* vertical PtSeTe/PtSSe heterostructure of monolayers: r2SCAN+rVV10 with HSE06 band edges (remark: this method failed a lab check: barrier for holes) hole barrier from the lower sheet into the upper -1.06 eV